Relaxed structures from a DFT study of the reaction O-H* + SiMe4 → O-SiMe3* + CH4 (first ligand exchange) on amorphous SiO2 with 4.1 OH per nm²

They can include metastable forms, forms that only their symmetry keeps from distorting, and reference structures, such as a clean host or a free molecule. Many lattices were held, and may come from another functional. Learned potentials proposed many of the starting structures, and made any amorphous part.

A slab (12 H, 60 O and 29 Si atoms), relaxed in r2SCAN+rVV10 with the first 34 atoms held:
101
Lattice="12.0481 0 0 -0.1842 12.0409 0 0 0 27.5" pbc="T T F"
H 6.495 8.504 6
H 1.397 2.37 6.221
H 5.891 4.253 6.189
H 11.44 11.547 6.236
O 0.269 11.59 6.618
O 0.771 2.226 6.933
O 8.161 3.645 7.092
H 10.634 4.226 7.212
Si 6.606 3.958 7.436
Si 6.571 8.685 7.449
Si 0.771 0.764 7.654
O 7.192 10.182 7.744
H 2.94 4.14 7.884
Si 9.444 3.98 8.027
O 5.941 2.668 8.148
O 7.549 7.546 8.092
O 5.076 8.57 8.086
O 2.237 0.405 8.21
O 6.488 5.182 8.481
O 9.145 0.083 8.704
O 11.695 0.874 8.784
O 9.067 5.368 8.81
O 3.884 10.753 8.875
O 9.703 2.679 8.951
Si 7.654 6.183 8.968
Si 7.948 10.878 9
Si 3.326 0.06 9.346
Si 10.2 1.178 9.301
Si 4.285 9.267 9.312
O 8.806 9.659 9.647
O 2.968 8.441 9.835
O 6.863 11.426 10.101
O 5.329 9.28 10.562
O 2.308 11.819 10.685
Si 3.016 4.297 9.329
O 3.012 5.893 9.456
O 4.473 1.164 9.661
Si 5.362 2.517 9.668
O 4.387 3.752 9.99
O 1.813 3.586 10.152
O 7.315 6.423 10.532
Si 2.85 7.019 10.574
O 6.525 2.616 10.814
O 10.338 1.09 10.904
Si 9.201 9.469 11.214
O 1.407 6.784 11.277
O 11.733 3.274 11.536
O 10.683 10 11.5
O 4.138 7.025 11.574
Si 1.303 3.313 11.669
O 9.001 7.957 11.71
Si 7.107 11.483 11.703
O 9.04 3.182 11.754
Si 10.454 2.369 11.903
Si 4.962 8.397 11.911
Si 7.614 2.438 12.001
Si 7.656 7.078 11.964
Si 2.009 0.281 12.143
O 7.947 0.858 12.075
O 8.183 10.361 12.106
O 1.952 1.916 12.222
O 0.328 11.793 12.377
O 6.41 7.998 12.494
O 1.694 4.574 12.641
O 5.857 11.297 12.712
Si 1.172 6.124 12.751
Si 11.427 10.575 12.816
O 3.968 9.253 12.851
O 7.94 6.025 13.146
O 11.711 6.155 13.342
O 2.764 11.619 13.268
O 10.706 1.844 13.399
O 0.232 9.324 13.366
O 7.157 2.78 13.527
O 1.97 7.179 13.711
O 10.352 11.229 13.874
Si 3.36 10.268 13.958
Si 1.164 8.447 14.375
H 7.998 10.309 14.404
Si 5.955 11.234 14.358
Si 10.342 0.7 14.477
Si 8.266 6.401 14.713
O 9.702 7.173 14.724
Si 7.399 1.826 14.828
O 7.141 10.234 14.844
O 6.261 0.696 14.922
O 8.802 1.011 14.896
Si 11.199 6.579 14.858
O 2.279 9.494 14.889
O 4.57 10.674 14.938
H 7.011 8.232 15.169
O 7.111 7.294 15.386
O 0.145 7.754 15.424
O 8.527 5.058 15.57
O 11.333 0.784 15.749
H 7.858 4.385 15.791
O 11.25 5.305 15.85
H 10.358 4.945 16.001
H 11.527 1.647 16.12
O 7.223 2.838 16.094
H 7.141 2.46 16.972

A slab (3 C, 20 H, 60 O and 30 Si atoms), relaxed in r2SCAN+rVV10 with the first 34 atoms held:
113
Lattice="12.0481 0 0 -0.1842 12.0409 0 0 0 27.5" pbc="T T F"
H 6.495 8.504 6
H 1.397 2.37 6.221
H 5.891 4.253 6.189
H 11.44 11.547 6.235
O 0.269 11.591 6.618
O 0.771 2.226 6.933
O 8.161 3.645 7.092
H 10.633 4.226 7.212
Si 6.606 3.958 7.436
Si 6.571 8.685 7.449
Si 0.771 0.764 7.654
O 7.192 10.182 7.743
H 2.94 4.14 7.884
Si 9.444 3.98 8.027
O 5.941 2.668 8.148
O 7.549 7.546 8.092
O 5.076 8.57 8.086
O 2.237 0.405 8.21
O 6.488 5.182 8.481
O 9.145 0.083 8.704
O 11.695 0.874 8.784
O 9.067 5.368 8.81
O 3.884 10.753 8.875
O 9.703 2.679 8.951
Si 7.654 6.183 8.968
Si 7.948 10.878 9
Si 3.326 0.06 9.347
Si 10.2 1.178 9.301
Si 4.285 9.267 9.312
O 8.806 9.659 9.647
O 2.968 8.441 9.835
O 6.863 11.426 10.101
O 5.329 9.28 10.562
O 2.308 11.819 10.685
Si 3.015 4.294 9.332
O 2.999 5.89 9.47
O 4.472 1.165 9.662
Si 5.369 2.515 9.672
O 4.387 3.749 9.99
O 1.809 3.585 10.156
O 7.32 6.416 10.537
Si 2.847 7.023 10.58
O 6.532 2.621 10.815
O 10.36 1.092 10.901
Si 9.203 9.468 11.21
O 1.406 6.799 11.296
O 10.699 9.98 11.471
O 11.735 3.277 11.569
O 4.133 7.031 11.583
Si 1.304 3.313 11.673
O 9.007 7.954 11.709
Si 7.117 11.488 11.705
O 9.053 3.178 11.772
Si 10.458 2.354 11.921
Si 4.963 8.404 11.912
O 7.98 0.858 12.033
Si 7.62 2.431 12.011
Si 7.657 7.084 11.964
Si 2.014 0.284 12.141
O 8.187 10.356 12.1
O 1.956 1.918 12.227
O 0.338 11.785 12.375
O 6.411 8.003 12.487
O 1.703 4.577 12.646
O 5.875 11.33 12.73
Si 1.187 6.125 12.763
O 3.971 9.265 12.849
Si 11.435 10.56 12.787
O 7.939 6.056 13.175
O 0.258 9.308 13.327
O 2.775 11.638 13.271
O 10.728 1.809 13.41
O 11.727 6.132 13.383
O 7.159 2.755 13.528
O 1.977 7.173 13.737
O 10.348 11.187 13.835
Si 3.383 10.29 13.956
Si 1.187 8.47 14.363
Si 5.969 11.288 14.383
Si 10.329 0.65 14.47
H 8.037 10.428 14.52
Si 8.235 6.492 14.728
O 9.7 7.226 14.736
O 8.78 0.927 14.829
Si 7.424 1.851 14.881
H 0.485 3.319 14.889
Si 11.191 6.648 14.851
O 2.291 9.519 14.884
O 7.147 10.267 14.86
O 4.585 10.691 14.939
O 6.255 0.738 14.96
H 7.041 8.38 15.133
H 1.887 2.327 15.214
O 7.106 7.437 15.356
O 0.151 7.801 15.422
O 8.353 5.15 15.643
O 11.283 0.726 15.748
C 1.078 2.881 15.701
O 11.086 5.401 15.898
H 7.571 3.721 16.049
H 11.818 4.782 15.996
H 9.258 5.009 15.973
O 7.371 2.77 16.183
H 1.562 3.68 16.276
Si 0.05 1.739 16.771
H 10.025 3.052 17.146
H 1.859 0.124 17.22
C 1.149 0.69 17.83
C 10.834 2.667 17.774
H 11.266 3.506 18.328
H 0.382 12.016 18.417
H 1.729 1.302 18.528
H 10.367 1.997 18.503

A slab (3 C, 20 H, 60 O and 30 Si atoms), relaxed in r2SCAN+rVV10 with the first 34 atoms held:
113
Lattice="12.0481 0 0 -0.1842 12.0409 0 0 0 27.5" pbc="T T F"
H 6.495 8.504 6
H 1.397 2.37 6.221
H 5.891 4.253 6.189
H 11.44 11.547 6.235
O 0.269 11.591 6.618
O 0.771 2.226 6.933
O 8.161 3.645 7.092
H 10.633 4.226 7.212
Si 6.606 3.958 7.436
Si 6.571 8.685 7.449
Si 0.771 0.764 7.654
O 7.192 10.182 7.743
H 2.94 4.14 7.884
Si 9.444 3.98 8.027
O 5.941 2.668 8.148
O 7.549 7.546 8.092
O 5.076 8.57 8.086
O 2.237 0.405 8.21
O 6.488 5.182 8.481
O 9.145 0.083 8.704
O 11.695 0.874 8.784
O 9.067 5.368 8.81
O 3.884 10.753 8.875
O 9.703 2.679 8.951
Si 7.654 6.183 8.968
Si 7.948 10.878 9
Si 3.326 0.06 9.347
Si 10.2 1.178 9.301
Si 4.285 9.267 9.312
O 8.806 9.659 9.647
O 2.968 8.441 9.835
O 6.863 11.426 10.101
O 5.329 9.28 10.562
O 2.308 11.819 10.685
Si 3.013 4.294 9.331
O 2.996 5.889 9.47
O 4.471 1.165 9.662
Si 5.368 2.517 9.672
O 4.384 3.75 9.99
O 1.805 3.582 10.152
O 7.32 6.418 10.537
Si 2.847 7.023 10.579
O 6.531 2.628 10.814
O 10.361 1.094 10.902
Si 9.202 9.471 11.212
O 1.406 6.8 11.298
O 10.697 9.983 11.477
O 11.734 3.278 11.573
O 4.133 7.031 11.582
Si 1.304 3.311 11.671
O 9.005 7.957 11.711
Si 7.115 11.491 11.705
O 9.052 3.181 11.775
Si 10.456 2.355 11.922
Si 4.962 8.404 11.911
O 7.977 0.862 12.024
Si 7.618 2.434 12.01
Si 7.657 7.085 11.965
Si 2.014 0.282 12.141
O 8.186 10.36 12.102
O 1.956 1.916 12.223
O 0.34 11.782 12.377
O 6.41 8.003 12.488
O 1.71 4.575 12.64
O 5.874 11.334 12.732
Si 1.19 6.122 12.761
O 3.968 9.265 12.846
Si 11.436 10.558 12.793
O 7.938 6.055 13.173
O 0.253 9.302 13.334
O 2.773 11.637 13.274
O 10.724 1.808 13.411
O 11.731 6.125 13.382
O 7.151 2.753 13.526
O 1.98 7.169 13.736
O 10.36 11.188 13.849
Si 3.381 10.286 13.956
Si 1.186 8.461 14.365
Si 5.964 11.292 14.387
Si 10.319 0.653 14.473
H 8.034 10.448 14.544
Si 8.235 6.486 14.727
O 9.704 7.21 14.739
O 8.76 0.901 14.803
Si 7.419 1.844 14.877
H 0.451 3.304 14.882
Si 11.195 6.632 14.853
O 2.288 9.514 14.883
O 7.14 10.272 14.867
O 4.581 10.687 14.94
O 6.237 0.743 14.964
H 1.897 2.325 15.001
H 7.043 8.378 15.131
O 7.111 7.435 15.356
O 0.154 7.786 15.425
C 1.134 2.834 15.599
O 8.346 5.143 15.641
O 11.237 0.761 15.771
O 11.09 5.379 15.894
H 7.585 3.71 16.049
H 11.838 4.785 16.018
H 9.251 4.986 15.962
O 7.396 2.758 16.183
H 1.659 3.611 16.168
Si 0.233 1.63 16.713
H 1.753 11.889 16.699
C 1.428 0.434 17.47
H 10.515 3.166 17.552
C 11.279 2.522 17.998
H 2.197 0.951 18.052
H 0.735 11.774 18.137
H 10.757 1.806 18.64
H 11.908 3.144 18.642

A slab (3 C, 20 H, 60 O and 30 Si atoms), relaxed in r2SCAN+rVV10 with the first 34 atoms held:
113
Lattice="12.0481 0 0 -0.1842 12.0409 0 0 0 27.5" pbc="T T F"
H 6.495 8.504 6
H 1.397 2.37 6.221
H 5.891 4.253 6.189
H 11.44 11.547 6.235
O 0.269 11.591 6.618
O 0.771 2.226 6.933
O 8.161 3.645 7.092
H 10.633 4.226 7.212
Si 6.606 3.958 7.436
Si 6.571 8.685 7.449
Si 0.771 0.764 7.654
O 7.192 10.182 7.743
H 2.94 4.14 7.884
Si 9.444 3.98 8.027
O 5.941 2.668 8.148
O 7.549 7.546 8.092
O 5.076 8.57 8.086
O 2.237 0.405 8.21
O 6.488 5.182 8.481
O 9.145 0.083 8.704
O 11.695 0.874 8.784
O 9.067 5.368 8.81
O 3.884 10.753 8.875
O 9.703 2.679 8.951
Si 7.654 6.183 8.968
Si 7.948 10.878 9
Si 3.326 0.06 9.347
Si 10.2 1.178 9.301
Si 4.285 9.267 9.312
O 8.806 9.659 9.647
O 2.968 8.441 9.835
O 6.863 11.426 10.101
O 5.329 9.28 10.562
O 2.308 11.819 10.685
Si 3.015 4.295 9.329
O 3.012 5.892 9.453
O 4.472 1.165 9.662
Si 5.366 2.517 9.669
O 4.384 3.749 9.989
O 1.808 3.593 10.157
O 7.325 6.418 10.538
Si 2.855 7.018 10.568
O 6.534 2.635 10.802
O 10.353 1.094 10.903
Si 9.2 9.476 11.215
O 1.411 6.781 11.275
O 10.69 9.993 11.495
O 11.731 3.276 11.555
O 4.139 7.024 11.573
Si 1.3 3.307 11.671
O 9.005 7.962 11.715
Si 7.109 11.494 11.704
O 9.048 3.181 11.785
Si 10.456 2.357 11.921
Si 4.963 8.399 11.909
O 7.964 0.868 12.021
Si 7.609 2.44 12.005
Si 7.659 7.085 11.966
Si 2.015 0.278 12.144
O 8.183 10.365 12.105
O 1.953 1.913 12.222
O 0.341 11.776 12.378
O 6.41 8 12.489
O 1.696 4.567 12.652
Si 1.185 6.118 12.742
O 5.867 11.327 12.728
O 3.966 9.253 12.845
Si 11.429 10.569 12.812
O 7.946 6.057 13.175
O 11.718 6.133 13.344
O 2.774 11.622 13.27
O 10.739 1.821 13.41
O 0.228 9.305 13.365
O 7.112 2.765 13.511
O 1.97 7.168 13.715
O 10.368 11.214 13.876
Si 3.376 10.273 13.956
Si 1.177 8.449 14.369
Si 5.953 11.286 14.381
Si 10.295 0.69 14.476
H 8.018 10.429 14.471
O 8.722 0.923 14.747
Si 8.237 6.475 14.734
Si 11.2 6.597 14.832
O 9.711 7.188 14.763
Si 7.379 1.852 14.857
O 2.286 9.496 14.883
O 7.145 10.279 14.859
O 4.58 10.668 14.939
O 6.209 0.74 14.953
H 7.043 8.368 15.13
O 7.117 7.428 15.364
O 0.159 7.742 15.425
O 8.338 5.127 15.643
O 11.155 0.886 15.808
H 11.812 4.643 15.83
O 11.112 5.302 15.827
H 9.248 4.939 15.93
H 7.556 3.702 16.054
O 7.354 2.751 16.175
H 11.611 10.052 16.837
H 0.992 11.07 17.061
H 8.782 11.177 17.225
Si 11.14 0.331 17.381
C -0.013 10.861 17.44
H 8.738 0.803 17.77
C 9.203 11.968 17.855
H 0.791 1.975 18.112
H 11.198 2.612 18.324
C 11.82 1.716 18.415
H 0.092 10.482 18.461
H 9.158 11.616 18.891
H 11.851 1.444 19.474

A slab (3 C, 20 H, 60 O and 30 Si atoms), relaxed in r2SCAN+rVV10 with the first 34 atoms held:
113
Lattice="12.0481 0 0 -0.1842 12.0409 0 0 0 27.5" pbc="T T F"
H 6.495 8.504 6
H 1.397 2.37 6.221
H 5.891 4.253 6.189
H 11.44 11.547 6.236
O 0.269 11.59 6.618
O 0.771 2.226 6.933
O 8.161 3.645 7.092
H 10.634 4.226 7.212
Si 6.606 3.958 7.436
Si 6.571 8.685 7.449
Si 0.771 0.764 7.654
O 7.192 10.182 7.744
H 2.94 4.14 7.884
Si 9.444 3.98 8.027
O 5.941 2.668 8.148
O 7.549 7.546 8.092
O 5.076 8.57 8.086
O 2.237 0.405 8.21
O 6.488 5.182 8.481
O 9.145 0.083 8.704
O 11.695 0.874 8.784
O 9.067 5.368 8.81
O 3.884 10.753 8.875
O 9.703 2.679 8.951
Si 7.654 6.183 8.968
Si 7.948 10.878 9
Si 3.326 0.06 9.346
Si 10.2 1.178 9.301
Si 4.285 9.267 9.312
O 8.806 9.659 9.647
O 2.968 8.441 9.835
O 6.863 11.426 10.101
O 5.329 9.28 10.562
O 2.308 11.819 10.685
Si 3.014 4.294 9.331
O 2.999 5.889 9.469
O 4.472 1.165 9.663
Si 5.368 2.516 9.673
O 4.385 3.749 9.991
O 1.806 3.585 10.154
O 7.32 6.418 10.536
Si 2.848 7.023 10.579
O 6.53 2.625 10.817
O 10.359 1.092 10.902
Si 9.202 9.469 11.211
O 1.407 6.799 11.296
O 10.697 9.981 11.474
O 11.734 3.278 11.569
O 4.133 7.03 11.582
Si 1.303 3.312 11.672
O 9.006 7.956 11.711
Si 7.116 11.489 11.705
O 9.051 3.179 11.774
Si 10.457 2.355 11.921
Si 4.963 8.403 11.912
O 7.976 0.86 12.031
Si 7.618 2.432 12.012
Si 7.657 7.084 11.965
Si 2.013 0.283 12.141
O 8.187 10.358 12.101
O 1.955 1.917 12.225
O 0.338 11.783 12.375
O 6.41 8.001 12.49
O 1.705 4.576 12.644
O 5.874 11.327 12.73
Si 1.189 6.124 12.761
O 3.969 9.264 12.847
Si 11.435 10.559 12.79
O 7.939 6.053 13.172
O 0.254 9.305 13.332
O 2.772 11.638 13.273
O 10.726 1.81 13.41
O 11.728 6.131 13.379
O 7.157 2.755 13.53
O 1.978 7.171 13.736
O 10.354 11.189 13.842
Si 3.381 10.287 13.955
Si 1.185 8.465 14.365
Si 5.967 11.286 14.384
Si 10.325 0.653 14.472
H 8.036 10.437 14.545
Si 8.236 6.48 14.727
O 9.702 7.21 14.741
O 8.771 0.914 14.819
Si 7.422 1.845 14.881
H 0.496 3.285 14.9
Si 11.195 6.637 14.851
O 2.288 9.517 14.884
O 7.141 10.263 14.864
O 4.582 10.687 14.939
O 6.248 0.736 14.96
H 1.926 2.296 15.09
H 7.038 8.365 15.13
O 7.108 7.424 15.358
O 0.153 7.792 15.424
O 8.353 5.136 15.638
C 1.147 2.822 15.651
O 11.259 0.743 15.76
O 11.096 5.382 15.891
H 11.848 4.795 16.019
H 9.261 4.982 15.954
H 7.577 3.708 16.055
O 7.376 2.759 16.187
H 1.656 3.605 16.225
Si 0.188 1.644 16.744
H 1.747 11.945 16.887
H 10.371 3.138 17.427
C 1.331 0.469 17.608
C 11.146 2.56 17.939
H 0.587 11.79 18.212
H 2.022 0.998 18.27
H 10.63 1.855 18.599
H 11.715 3.248 18.572

A slab (3 C, 20 H, 60 O and 30 Si atoms), relaxed in r2SCAN+rVV10 with the first 34 atoms held:
113
Lattice="12.0481 0 0 -0.1842 12.0409 0 0 0 27.5" pbc="T T F"
H 6.495 8.504 6
H 1.397 2.37 6.221
H 5.891 4.253 6.189
H 11.44 11.547 6.236
O 0.269 11.59 6.618
O 0.771 2.226 6.933
O 8.161 3.645 7.092
H 10.634 4.226 7.212
Si 6.606 3.958 7.436
Si 6.571 8.685 7.449
Si 0.771 0.764 7.654
O 7.192 10.182 7.744
H 2.94 4.14 7.884
Si 9.444 3.98 8.027
O 5.941 2.668 8.148
O 7.549 7.546 8.092
O 5.076 8.57 8.086
O 2.237 0.405 8.21
O 6.488 5.182 8.481
O 9.145 0.083 8.704
O 11.695 0.874 8.784
O 9.067 5.368 8.81
O 3.884 10.753 8.875
O 9.703 2.679 8.951
Si 7.654 6.183 8.968
Si 7.948 10.878 9
Si 3.326 0.06 9.346
Si 10.2 1.178 9.301
Si 4.285 9.267 9.312
O 8.806 9.659 9.647
O 2.968 8.441 9.835
O 6.863 11.426 10.101
O 5.329 9.28 10.562
O 2.308 11.819 10.685
Si 3.014 4.296 9.329
O 3.006 5.892 9.459
O 4.472 1.165 9.661
Si 5.362 2.518 9.669
O 4.386 3.753 9.989
O 1.811 3.582 10.152
O 7.314 6.423 10.532
Si 2.849 7.02 10.575
O 6.522 2.622 10.819
O 10.34 1.089 10.903
Si 9.201 9.471 11.214
O 1.408 6.786 11.283
O 11.732 3.272 11.542
O 10.687 9.993 11.499
O 4.139 7.025 11.574
Si 1.302 3.311 11.67
O 9 7.959 11.71
Si 7.107 11.485 11.703
O 9.041 3.183 11.752
Si 10.451 2.367 11.904
Si 4.961 8.399 11.911
Si 7.613 2.44 12.005
Si 7.654 7.081 11.962
Si 2.009 0.279 12.143
O 7.946 0.861 12.069
O 8.188 10.366 12.106
O 1.95 1.914 12.223
O 0.329 11.788 12.376
O 6.41 8.001 12.493
O 1.696 4.571 12.642
O 5.857 11.295 12.71
Si 1.175 6.121 12.754
Si 11.434 10.566 12.814
O 3.967 9.252 12.852
O 7.936 6.032 13.149
O 11.713 6.152 13.346
O 2.763 11.618 13.269
O 10.701 1.837 13.399
O 0.242 9.314 13.361
O 7.172 2.783 13.534
O 1.974 7.171 13.718
O 10.365 11.215 13.879
Si 3.362 10.268 13.959
Si 1.17 8.441 14.377
H 8.007 10.359 14.447
Si 5.951 11.254 14.358
Si 10.339 0.687 14.472
Si 8.261 6.422 14.712
O 9.704 7.18 14.727
Si 7.411 1.829 14.843
O 6.245 0.721 14.904
O 8.792 0.964 14.874
Si 11.198 6.58 14.86
O 2.282 9.492 14.891
O 7.137 10.257 14.857
O 4.571 10.679 14.938
H 7.024 8.272 15.153
O 7.117 7.334 15.379
O 0.149 7.751 15.427
O 8.499 5.083 15.586
H 7.862 4.35 15.681
O 11.322 0.791 15.751
O 11.235 5.305 15.854
H 10.341 4.942 15.981
H 11.529 1.667 16.089
O 7.307 2.789 16.129
H 7.215 0.114 17.746
Si 7.358 2.584 17.803
H 5.604 0.833 17.851
H 9.711 1.835 17.887
H 9.609 3.608 17.968
C 6.635 0.922 18.203
H 5.324 3.93 18.156
H 6.767 4.951 18.157
C 9.146 2.675 18.303
C 6.364 3.989 18.488
H 6.637 0.755 19.285
H 9.252 2.633 19.392
H 6.367 3.983 19.582
